First-principles data

Calculations on the boron interstitial (Bᵢ) in hexagonal AlTi₂C (space group P6₃/mmc) (lowest-energy site, B coordinated by 3 Al) with DFT (r2SCAN) yield a B LVM energy (lowest of 3 modes, fixed host) of 14 meV, a ħω_2 of B in the frozen host (ω_1 ≤ ω_2 ≤ ω_3) of 65 meV and an energy of the highest of the three local vibrational modes of B in a frozen host lattice of 65 meV. With DFT (r2SCAN), we obtain for the boron interstitial (Bᵢ) in tetragonal AlTi (space group P4/mmm) (lowest-energy site, B coordinated by 2 Al and 4 Ti) (remark: run without spin, though r2SCAN would give the crystal moments) a B LVM energy (lowest of 3 modes, fixed host) of 81 meV, a ħω_2 of B in the frozen host (ω_1 ≤ ω_2 ≤ ω_3) of 81 meV and an energy of the highest of the three local vibrational modes of B in a frozen host lattice of 84 meV.